Calculated properties

hexagonal AgCuMn<sub>2</sub>O<sub>4</sub> (space group P6<sub>3</sub>/mmc) by PBE+U → ΔH<sub>f</sub> -1.5 eV/atom
hexagonal YTaP<sub>2</sub>Cl<sub>2</sub> (space group P-6m2), keeping the ScTaP<sub>2</sub>Cl<sub>2</sub> lattice by r2SCAN+D3(BJ) → calculated E<sub>g</sub> 0.0 eV
Mg3Zn3Al4N8 (space group C2), +3% uniaxial strain along [010], other dimensions held by GGA-PBEsol (remark: doubtful) → harmonic average of the effective mass of holes over crystal directions 1.194 m_e
orthorhombic HfZr<sub>2</sub>SnO<sub>8</sub> (space group Amm2), (010) biaxial strain, ε<sub>∥</sub> = +1%, ε<sub>⊥</sub> = 0 by GGA-PBE → ⟨d<sub>NN</sub>⟩ 2.061 angstrom, minimum first-shell distance around Sn 2.050 angstrom, maximum first-shell Sn–neighbour separation r<sub>max</sub> 2.096 angstrom
ZrSeTe, 2D slab, uniaxially strained in-plane by +1.6%, normal to a shortest lattice vector by PBEsol+SOC → electronic density of states near the Fermi level (within about 0.2 eV) 0.256 states/eV per atom
orthorhombic RbOH (rubidium hydroxide) (space group Cmcm), shear strain of +1.5% between the [010] and [001] directions by TPSS (remark: doubtful: it relaxed to a cell whose proportions differ from the given one's by over 8%) → average electron effective mass 0.52 m_e
Te4Se5 (space group P1), +1.5% biaxial strain in the (100) plane by GGA-PBE → calculated E<sub>g</sub> 0.0 eV
cubic TiNbCo<sub>4</sub> (space group F-43m), biaxially strained by +1.5% in the (001) plane by r²SCAN → electronic density of states near the Fermi level (within about 0.2 eV) 1.099 states/eV per atom, spin polarization near the Fermi level 27.37 %, largest single-site spin moment (m<sub>max</sub>) 1.544 μB
cubic LaFe<sub>2</sub> (space group Fd-3m), without spin polarization by GGA-PBEsol → V/N 15 Å^3/atom
HgS2 (space group Pa-3) by GGA-PBE → lattice parameter a 6.543 angstrom, ρ 6.276 g/cm^3, ⟨d<sub>NN</sub>⟩ 2.305 angstrom
hcp copper by LDA (VWN) → electronic density of states near the Fermi level (within about 0.2 eV) 0.321 states/eV per atom, average band velocity magnitude at E<sub>F</sub> 10.03 10⁵ m/s
monoclinic ZrTiN<sub>2</sub>O (space group Cm), +1.6% [100] uniaxial strain by MACE-MPA-0 (machine-learned potential) → ΔE vs. the undeformed cell 0.920 meV atom⁻¹, uniaxial stress σ (positive in tension) 1.629 GPa
cubic Pb<sub>2</sub>MgIrO<sub>6</sub> (space group Fm-3m) by GGA-PBE → ρ 9.425 g/cm^3, ⟨d<sub>NN</sub>⟩ 2.129 angstrom, lattice parameter a 8.002 angstrom, average nearest-neighbor distance at the 12-coordinate Pb site 2.830 angstrom
tetragonal Zr<sub>4</sub>CAs<sub>4</sub> (space group I4/mmm), biaxially strained by -3.6% in the (001) plane by GGA-PBE → V/N 26 Å^3/atom
Mg2Zn3O5 (space group R3m) by MACE-MPA-0 (machine-learned potential) → shear modulus (VRH average) 44.57 GPa, VRH-averaged elastic modulus E 119.5 GPa, single-crystal elastic constant C11 193.6 GPa, single-crystal elastic constant C12 107.5 GPa, single-crystal elastic constant C13 80.06 GPa, single-crystal elastic constant C33 205.5 GPa
Pt3PdGe2Si2 (space group Pm) by PET-OMat-S (machine-learned potential) → bulk modulus K 152 GPa
shandite Ni<sub>3</sub>Pb<sub>2</sub>S<sub>2</sub> by GGA-PBE → ΔH<sub>f</sub> -0.3 eV/atom
ZrNbN2 (space group I41/amd), +3% biaxial strain in the (001) plane by DFT-LDA → lattice parameter a 4.578 angstrom, unit cell dimension c 8.776 angstrom, ρ 7.660 g/cm^3, ⟨d<sub>NN</sub>⟩ 2.185 angstrom, minimum first-shell distance around Nb 2.177 angstrom, maximum first-shell Nb–neighbour separation r<sub>max</sub> 2.289 angstrom
Ba3MgMnO6 (space group R-3c) by PBE+U → ΔH<sub>f</sub> -2.8 eV/atom
cubic perovskite lanthanum gallate by GGA-PBEsol → ΔH<sub>f</sub> -2.8 eV/atom
trigonal Ti<sub>3</sub>V<sub>3</sub>Al<sub>2</sub>C<sub>4</sub> (space group P-3m1) by DFT-LDA → electronic density of states near the Fermi level (within about 0.4 eV) 0.410 states/eV per atom
CdAl2GeO6 (space group R3), +2.25% shear strain between [1-100] and [11-20] by GGA-PBE → calculated E<sub>g</sub> 2.5 eV
tetragonal PtHg<sub>3</sub>Se<sub>3</sub>Te (space group P4/mmm) by PET-MAD-S 1.6 (machine-learned potential) (remark: without LO-TO splitting) → highest-frequency Γ mode without LO–TO splitting 171 cm⁻¹
Cu5S4Se (space group R3m) by PET-MAD-S 1.6 (machine-learned potential) → ΔH<sub>f</sub> -0.3 eV/atom